Computed values

We ran r2SCAN meta-GGA on CuSi₂P₃ (Cm) and found that its mean atomic volume is 18 Å3/atom. In experiments on BiO2 (C2/c), the optical gap is 2.0 eV (monoclinic, powder, UV-Vis diffuse reflectance). We ran AM05 on BiO₂ (bismuth dioxide) (C2/c) and found that its theoretical band gap E_g is 1.3 eV. We ran MACE-MPA-0 (machine-learned potential) on AlPOS₃ (P1) and found that its mean atomic volume is 22 Å3/atom. We ran DFT (PBEsol) on SnSi6C (Pm) (-2.25% biaxial strain in the (100) plane) (remark: doubtful) and found that its lowest q = 0 optical phonon frequency ν_opt (minus sign if imaginary) is 31.15 1/cm. We ran SOGGA on SnAg₂BeTeSe₃ (P1) and found that its heat of formation is -0.3 eV atom⁻¹. We ran DFT-LDA on SnTaNbS4O2 (Cm) (remark: doubtful: it includes the strain energy of another functional's geometry) and found that its enthalpy of mixing ΔH_mix from the Cm end members SnTaNbO₆ and SnTaNbS₆ is -70.17 meV atom⁻¹. We ran HSE06 hybrid DFT on CdPb₂S₂Se (Cm) and found that its theoretical minimum direct band gap is 1.653 eV. We ran r²SCAN+rVV10 on PdAu2AgIn (P3m1) (on the lattice of CoAu2AgIn) and found that its electronic DOS in a window of about ±0.2 eV centered on the Fermi energy is 0.318 states/eV per atom. We ran DFT (PBEsol) on TiCoGe2Si2 (R3m) and found that its elastic constant C33 is 281.8 GPa, its elastic constant C44 is 106.3 GPa, its Drude plasma energy ħω_p averaged over directions is 3.729 eV, its ab-plane unscreened plasma frequency is 3.610 eV, its ω_p ∥ c is 3.957 eV and its direction-averaged ρλ is 17.60 10⁻¹⁶ Ω m². We ran BEEF-vdW on BaCF (C2/m) (+1.2% equibiaxial strain in (001)) and found that its theoretical minimum direct band gap is 3.523 eV. When AlCuMo (Imma) is calculated with DFT (PBEsol), the bulk elastic modulus is 197 GPa. When Mg₅TeSe₄ (Immm) is calculated with DFT (PBEsol), the harmonic average of the effective mass of holes over crystal directions is 0.423 m_0, the shear modulus (VRH average) is 40.93 GPa, the E_VRH is 100.3 GPa, the ν (Hill average) is 0.225 and the polycrystalline longitudinal sound velocity is 5.123 km/s. We ran r2SCAN meta-GGA on SnCd₄Se₃Te₂ (R3m) (keeping the Pb₄SnSe₃Te₂ lattice) (remark: doubtful: a control may not isolate what it is meant to, or may not be quite as described; without LO-TO splitting) and found that its ω_max(Γ) is 152 1/cm. We ran r²SCAN+rVV10 on Cd₃BeS₂Se₂ (R3m) (+0.5% equibiaxial strain in (10-10)) and found that its energy difference ΔE with respect to the unstrained lattice is 0.343 meV atom⁻¹ and its ⟨σ_∥⟩ (tension positive) is 0.462 GPa. We ran r²SCAN+SOC on Cu₃BaB₂ (P6/mmm) and found that its electronic DOS in a window of about ±0.2 eV centered on the Fermi energy is 0.373 states/eV per atom. We ran r2SCAN meta-GGA on NbSb (P2₁3) and found that its electronic DOS in a window of about ±0.2 eV centered on the Fermi energy is 0.754 states/eV per atom. When Al₂NiMo (Fm-3m) (under biaxial strain of +3% in the (001) plane, other dimensions fixed) is calculated with EAM (force field), the lowest q = 0 optical phonon frequency ν_opt (minus sign if imaginary) is 151.4 1/cm. When Bi₂ScO₄Br (P4/mmm) is calculated with DFT (PBEsol), the theoretical band gap E_g is 1.4 eV. In experiments on SrCO3 (Pnma), the formation enthalpy is -2.5291 eV/atom (298 K). When SrCO₃ (strontium carbonate) (Imm2) is calculated with HSE06 hybrid DFT, the heat of formation is -2.3 eV atom⁻¹. We ran DFT-LDA on Zn2AlGa3O8 (R-3m) and found that its theoretical minimum direct band gap is 3.038 eV. When Pd₂Ta₃HfSi₄ (Cm) is calculated with optB88-vdW (remark: doubtful: it includes the strain energy of another functional's geometry), the heat of formation is -0.5 eV atom⁻¹. We ran DFT (PBEsol) on Al₃GaSc₃Ge₂ (P-62m) and found that its bulk resistivity at room temperature is 48 μΩ·cm. When Zn₃Cd₂S₄Se (R3m) is calculated with optB88-vdW, the theoretical band gap E_g is 1.2 eV. We ran r²SCAN-L on Ru₃V₂ (I4/mmm) and found that its electronic DOS in a window of about ±0.2 eV centered on the Fermi energy is 0.834 states/eV per atom.